Simulation summary

Ca2BiTaO6 (Cmc21) / r²SCAN / hole mass parallel to the c-axis: 2.3 m0 / effective hole mass parallel to b: 7.8 m0 / hole effective mass along the a axis: 18 m0
Y2Ru2Si2B (C2/m, #12) / r²SCAN / mean Bader basin volume V_Bader of Y: 15.2 Å3 / mean Bader basin volume V_Bader of Ru: 21.1 Å3 / mean Bader basin volume V_Bader of Si: 18.0 Å3 / mean Bader basin volume V_Bader of B: 12.1 Å3
Mg2VO2(BO3) (Pbam, #55) / r2SCAN+U / mean atoms-in-molecules (AIM) charge on Mg: 1.76 e / mean atoms-in-molecules (AIM) charge on V: 1.94 e / mean atoms-in-molecules (AIM) charge on B: 2.41 e / mean atoms-in-molecules (AIM) charge on O: -1.57 e
CrRh4Ir (Cmmm, #65) / r²SCAN / L* value: 89 / colour parameter a*: 1 / CIELAB b*: 2 / chroma C*: 2